{"compound": "Ti4Co7Si4", "space_group": "P-43m", "system": "(110) surface", "method": "r2SCAN", "surface energy [J/m²]": 2.35}
{"compound": "Hg₃Cd₄Se₄S₃", "space_group": "I4̄m2", "method": "r2SCAN+rVV10", "magnetic moment per atom [Bohr magnetons per atom]": 0.00}
{"compound": "V₆ReFe", "space_group": "I4/mmm", "method": "r2SCAN", "magnetic moment per atom [Bohr magnetons per atom]": 0.00}
{"compound": "La2Rh2In", "space_group": "P4/mbm", "system": "(201) surface", "method": "r2SCAN", "r2SCAN molecular adsorption energy of CH₄ [eV]": -0.22}